First-principles data

r2SCAN+rVV10 gives R-3m Sb(01-15) on R-3 ZnPtF6(12-32) a shortest nearest-neighbor distance across the interface of 2.68 angstrom and a dipole potential step across the interface of -2.43 eV.

r2SCAN+rVV10 predicts that a hexagonal hafnium(10-10)/M-LiTa3O8(010) stack has a shortest nearest-neighbor distance across the interface of 2.11 angstrom and a dipole potential step across the interface of -0.39 eV.

r2SCAN+rVV10 predicts that a tetragonal titanium trialuminide (112)/cubic antiperovskite Sr3BiN(100) stack has a shortest nearest-neighbor distance across the interface of 1.84 angstrom and a dipole potential step across the interface of 2.42 eV.

r2SCAN+rVV10 gives a GdFeO3-type SRO(010)/tetragonal barium molybdate (001) stack a shortest nearest-neighbor distance across the interface of 2.08 angstrom and a dipole potential step across the interface of 0.83 eV.

r2SCAN+rVV10 gives a hexagonal hafnium(10-10)/polar orthorhombic zirconia(100) stack a shortest nearest-neighbor distance across the interface of 2.10 angstrom and a dipole potential step across the interface of -0.29 eV.

r2SCAN+rVV10 predicts that an orthorhombic trinickel boride (001)/K2NiF4-type Ba2ZrS4(001) stack has a shortest nearest-neighbor distance across the interface of 2.13 angstrom and a dipole potential step across the interface of 2.26 eV.

r2SCAN+rVV10 gives a cubic strontium titanate (100)/monoclinic zirconium trisulfide (001) stack a shortest nearest-neighbor distance across the interface of 3.08 angstrom.

r2SCAN+rVV10 predicts that a hexagonal tantalum disilicide (10-10)/orthorhombic bismuth indate (100) stack has a shortest nearest-neighbor distance across the interface of 1.69 angstrom and a dipole potential step across the interface of -0.60 eV.

r2SCAN+rVV10 gives Pmmn Cu3Sn(001) on Cmc21 SrBi2Ta2O9(110) a shortest nearest-neighbor distance across the interface of 1.93 angstrom and a dipole potential step across the interface of 0.35 eV.

r2SCAN+rVV10 predicts that a rhombohedral trinickel diselenide (10-11)/cubic germanium telluride (100) stack has a shortest nearest-neighbor distance across the interface of 2.60 angstrom and a dipole potential step across the interface of 0.52 eV.

r2SCAN+rVV10 predicts that a titanium disilicide (001) (Fddd)/trigonal platinum disulfide (0001) stack has a shortest nearest-neighbor distance across the interface of 2.21 angstrom and a dipole potential step across the interface of -1.67 eV.

r2SCAN+rVV10 gives a fcc cobalt(110)/hexagonal SrAs(10-10) stack a shortest nearest-neighbor distance across the interface of 2.40 angstrom and a dipole potential step across the interface of 1.94 eV.